Computed values

monoclinic Bi2Ir [C2/m, no. 12]; r²SCAN+rVV10; bulk modulus K 53 GPa
tetragonal Al2Ni9Zr [P4/mmm, no. 123]; DFT-r2SCAN; 4d orbital population per Zr atom (occupied states) 3.3; occupied Zr 4d band center relative to the Fermi level -3.13 eV; 3d orbital population per Ni atom (occupied states) 8.9; occupied Ni 3d band center relative to the Fermi level -2.01 eV; 3p orbital population per Al atom (occupied states) 2.4; occupied Al 3p band center relative to the Fermi level -4.29 eV
LuAgSn [P63mc]; DFT-r2SCAN; 5s orbital population per Sn atom (occupied states) 1.4; occupied Sn 5s band center relative to the Fermi level -8.15 eV; 5p orbital population per Sn atom (occupied states) 3.3; occupied Sn 5p band center relative to the Fermi level -2.88 eV
rhombohedral MgPd4Sn2 [R-3m, no. 166], 119Sn Mössbauer spectroscopy; DFT-r2SCAN; isomer shift at Sn nuclei (CaSnO3 or SnO2 standard) 1.56 mm/s; ΔEQ(Sn) -0.11 mm/s; Vzz(Sn) 1.36 ×10²¹ V/m²; ηQ(Sn) 0.00
monoclinic Au3ZnZr [C2/m, no. 12]; DFT-r2SCAN; plasma frequency ωp 3.93 eV; rms electron group velocity at EF 6.50 ×10⁵ m/s; ρ0 × λ 22.4 ×10⁻¹⁶ Ω m²; smallest intraband plasma frequency 2.73 eV; Drude plasma energy (maximum over directions) 4.69 eV; ρλ product along the best axis 17.1 ×10⁻¹⁶ Ω m²
Nd3CuGeS7 [P63]; DFT-r2SCAN; B/G 1.92; longitudinal acoustic velocity 4.85 km s⁻¹; transverse sound velocity 2.69 km s⁻¹; vm 2.99 km s⁻¹; Debye characteristic temperature 318 K; κL,min 0.73 W/mK
rhombohedral InNiO3 [R3c, no. 161]; DFT-HSE06; max. abs. magnetic moment per Ni atom (within atomic spheres) 1.21 μ_B
tetragonal B2La2N3Ni2Y [I4/mmm, no. 139]; DFT-r2SCAN; elastic stiffness C11 244 GPa; elastic stiffness C12 115 GPa; elastic stiffness C13 133 GPa; elastic stiffness C33 185 GPa; elastic stiffness C44 92.4 GPa; elastic stiffness C66 102 GPa
tetragonal GaReSi [P4/nmm, no. 129]; r²SCAN+SOC; spin splitting of the valence band 0.00 meV; spin-splitting coefficient αVB 0.00 eV Å; spin-orbit-induced spin splitting in the conduction band 0.00 meV; coefficient α of the linear-in-k spin splitting in the conduction band 0.00 eV Å
tetragonal As2SbSr2 [P4/mbm, no. 127]; r²SCAN+rVV10; plasma frequency ωp 2.77 eV; rms electron group velocity at EF 3.71 ×10⁵ m/s; ρ0 × λ 28.8 ×10⁻¹⁶ Ω m²; smallest intraband plasma frequency 2.30 eV; Drude plasma energy (maximum over directions) 3.54 eV; ρλ product along the best axis 24.8 ×10⁻¹⁶ Ω m²
CsAgBr2 [P4/nmm]; r²SCAN+rVV10; conduction-band effective mass 0.30 m_e
hexagonal K3Rb3Se2Te4 [P-62m, no. 189]; r²SCAN+rVV10; K NQCC (absolute value) 0.486 MHz; highest zero-field quadrupole resonance frequency of the K nuclei 0.245 MHz; Vzz(Te) 87.6 ×10²¹ V/m²; ηQ(Te) 0.00; Vzz(Se) 62.1 ×10²¹ V/m²; ηQ(Se) 0.00